First-principles data

r2SCAN on r2SCAN+rVV10 geometries gives intact adsorbed EtCOOH on hydroxyl-covered monoclinic ZrO2(-111) with a bridging OH density of 4.5 × 10¹⁴ cm⁻² (coverage 0.75 per nm²) (remark: at best metastable, as a reacted form is lower; a bond of the surface opens) an adsorbate-induced vacuum level shift relative to the adsorbate-free surface of -0.16 eV.
r2SCAN on r2SCAN+rVV10 geometries gives intact adsorbed 2,2,6,6-tetramethyl-3,5-heptanedione (enol) on α-cristobalite SiO2(101) slab terminated by 2.4 Me3SiO and 2.4 OH groups per nm² of surface (coverage 0.61 per nm²) (remark: one of several forms of this termination) an adsorbate-induced vacuum level shift relative to the adsorbate-free surface of -0.64 eV.
r2SCAN on r2SCAN+rVV10 geometries predicts that intact adsorbed AlMe2(OiPr) on fluorine-passivated Si(100)-2×1 surface with a single F on every dimer atom (coverage 0.85 per nm²) (remark: at best metastable, as a reacted form is lower) has an adsorbate-induced vacuum level shift relative to the adsorbate-free surface of -1.29 eV.
r2SCAN on r2SCAN+rVV10 geometries predicts that intact adsorbed aniline on clean anatase TiO2(101) surface (coverage 0.86 per nm²) has an adsorbate-induced vacuum level shift relative to the adsorbate-free surface of -0.78 eV.
r2SCAN on r2SCAN+rVV10 geometries predicts that intact adsorbed HfCp2Me2 on a-Al2O3 with OH coverage of 7.2 nm⁻² (coverage 0.90 per nm²) (remark: one small patch, and a learned potential made the glass; the surface is metastable, as it has a lower form) has an adsorbate-induced vacuum level shift relative to the adsorbate-free surface of 0.07 eV.
r2SCAN on r2SCAN+rVV10 geometries gives intact adsorbed SiHMe3 on clean (-111)-oriented monoclinic HfO2 surface (coverage 0.76 per nm²) an adsorbate-induced vacuum level shift relative to the adsorbate-free surface of -0.64 eV.